Calculated properties

Task: estimate the GGA-PBEsol result for orthorhombic Ga₂H₈KRb (Cmmm).
Answer: volume 12 A^3/atom

Task: estimate the Stillinger-Weber (force field) result for the (010) surface of CdHg4ZnSe6 (Cm) (19.2 Å film).
Answer: surface energy 0.5 J/m2

Q: What does PBEsol+D3(BJ) give for a 2D slab of rhombohedral AsI₆Sb (R3) (1-layer slab)?
A: The electron effective mass m* is 0.38 m₀.

Q: What does GGA-PBEsol give for monoclinic AlN₂Sc (C2/m)?
A: The formation energy is -1.6 eV atom⁻¹.

Task: estimate the GGA-PBE result for cubic CoSiV (F4̄3m).
Answer: formation energy -0.6 eV atom⁻¹

Q: What does PET-OMat-S (machine-learned potential) give for the (110) surface of HfSnS4 (Imma) (10.3 Å film)?
A: The surface energy is 0.3 J/m2.

Q: What does r2SCAN meta-GGA give for tetragonal HfO₈Ti₂Zr (I4̄)?
A: The volume is 11 A^3/atom.

Q: What does PBE+D3(BJ) give for a sheet of 3R-MoSSe (R3m) (2 layers) (remark: doubtful)?
A: The VBM depth below vacuum is 5.8 eV.

Q: What does GGA-PBE give for As-site S (SAs) in trigonal AsGaInN (P3m1) (25% S substitution)?
A: The unit-cell parameter a is 3.751 Å, the length of lattice vector c is 6.482 Å, the avg. dopant–NN distance (4 neighbors) is 2.542 Å and the change in average atomic volume is -0.024 %.

Task: estimate the GGA-PBEsol result for Mg2MoN2Cl (P-6m2) (remark: doubtful).
Answer: D(E) averaged from about 0.4 eV below to about 0.4 eV above EF 0.441 states/eV per atom

Task: estimate the GGA-PBEsol result for P-site Se (SeP) in half-Heusler LiMgP (F4̄3m) (substituted fraction x = 1/16).
Answer: substitution energy E_sub -0.1 eV

Q: What does DFT-LDA give for monoclinic Ga₁₁InLa₂ (Cm) (remark: doubtful: it includes the strain energy of another functional's geometry)?
A: The ΔE_mix vs. P4/nbm LaIn₆ and P4/nbm LaGa₆ is -0.799 meV/atom.

Q: What does HSE06@PBE give for the (101̄0) face of 2H-CSi (P6₃mc) (film thickness: 8.0 Å, termination: H)?
A: The EA is 1.6 eV.

Q: What does RPBE give for the (010) surface of PtPdSi2 (Pmc21) (6.0 Å film)?
A: The workfunction is 4.6 eV.

Task: estimate the PBE0@PBE result for a 2D slab of Mo₂SSe₂Te (remark: doubtful).
Answer: VBM depth below vacuum 5.5 eV

Q: What does r2SCAN meta-GGA give for the (100) face of monoclinic CuPt (C2/m) (slab thickness = 14.6 Å)?
A: The theoretical E_gap is 0.0 eV.